DFT results

Calculations on VCuAu2 (P4/mmm) with r2SCAN + SOC yield a V orbital magnetic moment (spin quantization axis along c) of 0.005 μ_B and an orbital moment of V for a-axis magnetisation of 0.014 μ_B.
With DFT-r2SCAN, we obtain for the 193Ir Mössbauer parameters of tetragonal Ta-Ru-Ir-Ga compound TaRuIrGa (I$\bar{4}$m2) a quadrupole splitting (QS) at the Ir site of 1.80 mm/s, a principal component of the electric field gradient at the iridium site of 11.7 ×10²¹ V/m² and a quadrupole asymmetry parameter for iridium of 0.00.
With HSE06 + SOC, we obtain for holes in CoInTeO6 (P312) a largest ratio of power factor to scattering time at 300 K of 20 ×10¹⁰ W/(m K² s), a largest ratio of power factor to scattering time at 600 K of 30 ×10¹⁰ W/(m K² s) and a largest ratio of power factor to scattering time at 900 K of 31 ×10¹⁰ W/(m K² s).
With DFT-r2SCAN, we obtain for NbN on GaAs(110) an interface energy of 1.45 J m⁻².